{"compound": "polar orthorhombic (Pca21) ZrO2 with La on 6.25% of the cation sites and H on 3.12% of the anion sites", "system": "zero stress, one Zr30La2O62H2 special quasirandom structure (SQS)", "method": "LDA", "remark": "not checked against measurements", "unit-cell edge length a [Å]": 5.234, "lattice constant b [Å]": 5.045, "c [Å]": 5.068}
{"compound": "thermal ALD of Mo on Mo(110) from Mo(PhMe)2, then O2, then CH3OH", "system": "doses: 10 Pa for 2 s then 100 Pa for 10 s then 100 Pa for 10 s, with 5 s purges", "method": "a mean-field microkinetic model on optB88-vdW//rev-vdW-DF2 (worse than guessing on published processes)", "remark": "this model missed its lab check; the model has no sink for the precursor's carbon, so any that stays limits growth; saturation is unsure, as dense layers rebuild the surface; self-limited growth", "net Mo deposition per ALD cycle at 200 °C [atoms/nm²]": 0.94}
{"compound": "amorphous oxide with a metal composition of In:Ga:Zn = 1:3:2", "system": "Zn atom (neighbours O at 1.90, 1.96, 2.02, 2.10 and 2.13 Å; nearest metal Ga at 2.73 Å; 3.67 Å from the defect) at interstitial H (charge 0; as H on metal; nearest metals Zn at 1.6 Å, In at 2.2 Å, Ga at 2.5 Å, Ga at 3.1 Å and Ga at 3.2 Å)", "method": "LAK on r²SCAN geometries", "remark": "a learned potential made the glass; the structure isn't a minimum in HSE06; this form is never the stable one in HSE06", "N_s↑ − N_s↓ in the atom's PAW sphere [electrons]": -0.007, "l = 1 projected spin population in the atom's PAW augmentation sphere [electrons]": 0.000, "d-projected spin population within the atomic PAW sphere [electrons]": 0.075}
{"compound": "adsorbed SiH2I2 on a dried amorphous SiO2 surface having strained, exposed Si atoms and 1.4 free OH groups per nm²", "system": "coverage 0.69 per nm², reacted: split into SiHI2 (on O) and H (on Si), 1 Si-H bond opened", "method": "rev-vdW-DF2//r²SCAN+rVV10", "remark": "the same calculation in r2SCAN+rVV10 missed its lab check; one small patch, and a learned potential made the glass; the surface is metastable, as it has a lower form; other products may be lower", "reactive adsorption energy from the gas (negative if exothermic) [eV]": -2.67}
{"compound": "adsorbed CO2 on Rh(111) with preadsorbed CO at 9.9 per nm²", "system": "in-plane cell area 1.01 nm²", "method": "rev-vdW-DF2", "remark": "this method missed its lab check on clean surfaces", "energy of adsorption (negative = exothermic) [eV]": -0.25, "E_ads − E_ads(clean surface), positive if weaker [eV]": -0.07}
{"compound": "heavily Mg-doped GaN (P6₃mc) at a doping level of 9.2×10²⁰ cm⁻³ (2.08% of Ga replaced)", "system": "periodically repeated neutral dopants, lattice constants fixed at the undoped r2SCAN values, no SOC", "method": "HSE06 on r²SCAN geometries", "remark": "this method missed its lab check", "calculated host band gap change from the same number of free holes alone (jellium countercharge, no dopant atoms) [eV]": -0.029, "upward shift of the absorption onset energy (pristine host, same hole density, uniform neutralising background) [eV]": 0.226, "m*_opt (undoped host + jellium, same hole concentration) [m0]": 1.30, "ħω_p (unscreened, undoped host with jellium background, equal hole density) [eV]": 0.985}
{"compound": "low-density non-crystalline InGaZnO4 (mass density 5.24 g/cm³)", "system": "Ga atom (bonded to 4 O at 1.81 to 1.89 Å) (the 3rd highest in coupling of 3 such), pristine structure from quench run 1", "method": "r²SCAN with semicore states", "remark": "such values missed their lab check; a learned potential made the glass", "⁷¹Ga quadrupolar coupling constant C_Q [MHz]": -16.2}
{"compound": "D513 Ni2Al3(11-20) with one adsorbed H atom per cell", "system": "surface unit cell of area 135 Å²", "method": "r²SCAN + Boltzmann transport", "remark": "this method missed its lab check on pure metals", "1 − p, with p the Fuchs specularity parameter (0 for specular reflection)": 0.158, "surface-scattering contribution to the resistivity–thickness product per surface, thick-film limit, averaged over current directions [μΩ cm nm]": 4.79, "thickness-normalized surface resistivity contribution, Δρ·t per surface, thick film, [0001] current direction [μΩ cm nm]": 5.37, "thickness-normalized surface resistivity contribution, Δρ·t per surface, thick film, [1-100] current direction [μΩ cm nm]": 4.20, "diffuse scattering cross-section per defect, σ_diff [Å²]": 9.9, "increase in ρt over the clean surface, normalized to 1 defect per nm² [μΩ cm nm]": 3.02}
{"compound": "gaseous MoCl4(NEtMe)", "system": "name: tetrachloro(ethylmethylamido)molybdenum", "method": "binary-encounter-Bethe (BEB) theory on Hartree-Fock orbitals with an ωB97M-V threshold", "remark": "not checked against measurements; its ionization threshold is unsure; Hartree-Fock's electronic state may differ from DFT's", "peak total electron-impact ionisation cross-section [Å²]": 25.7, "electron energy at the ionization cross section maximum [eV]": 74}
{"compound": "bixbyite In2O3", "space_group": "Ia-3", "system": "Mg on In's site next to a vacancy of In, charge -1, spin 1/2, on the In site with 6 O at a mean 2.18 Å and the In site with 6 O at a mean 2.19 Å, about C1 symmetry, nucleus: In with 6 O at 2.09 to 2.49 Å, 3.33 Å from the atom with the most spin", "method": "HSE06", "remark": "the isotropic part lacks core polarization", "A_iso(¹¹⁵In) [MHz]": -31.6, "axial hyperfine parameter b for indium-115 (with A∥ = a + 2b) [MHz]": 1.07}
{"compound": "amorphous-phase AlF3", "system": "reaction Al(Me2amd)2* + F* → Al vacancy + AlF(Me2amd)2(g) (Me2amd = N,N'-dimethylacetamidinate) at a top Al atom (originally bonded to 5 F), surface area of 1.39 nm² per cell", "method": "ωB97M-V//r²SCAN+rVV10", "remark": "not checked against measurements; one site of one small amorphous model", "E_des of the etch product [eV]": 4.58}
{"compound": "wurtzite-type Al0.67Sc0.33N with gallium substituted on 33.3% of the cation sites", "system": "zero stress, one Sc16Al16Ga16N48 special quasirandom structure (SQS)", "method": "HSE06", "remark": "this method missed its lab check", "calculated band gap (counting any defect levels) [eV]": 4.3}